With evGW@r²SCAN, we obtain for tetragonal YBiO$_2$I$_2$ (P4mm) (+2% biaxial strain in the (001) plane) a theoretical lowest direct band-gap energy E$_{dir}$ of 3.747 eV.
Calculations on trigonal BaSr$_2$ZnSi$_2$O$_8$ (P-3m1) (-1.5% biaxial strain in the (11-20) plane) with r²SCAN yield a theoretical lowest direct band-gap energy E$_{dir}$ of 5.615 eV.
Calculations on hexagonal RbScPH (P6$_3$mc) with HSE06 yield a theoretical lowest direct band-gap energy E$_{dir}$ of 2.909 eV.
With HSE06, we obtain for MgTiO3 (Cmc21) a theoretical lowest direct band-gap energy E$_{dir}$ of 4.114 eV. As measured, MgTiO3 (R-3) has a band gap of 3.7 eV (298 K).